Crystal  Space group  System  Theory  Phonon mean free path at 50% cumulative lattice thermal conductivity at 600 K (BTE, machine-learning potential) [nm]
YAl3O6  C2/m  temperature: 600  Boltzmann equation in PET-MAD (on a structure that the potential relaxed and DFT didn't)  4.9
anatase-type zirconia  -  temperature: 600  Boltzmann equation in PET-MAD (on a structure that the potential relaxed and DFT didn't)  3.8
ThGeO4  I41/a  temperature: 600  Boltzmann equation in PET-MAD (on a structure that the potential relaxed and DFT didn't)  27.7
zirconium germanate  I4_1/a  temperature: 600  Boltzmann equation in PET-MAD (on a structure that the potential relaxed and DFT didn't)  12.0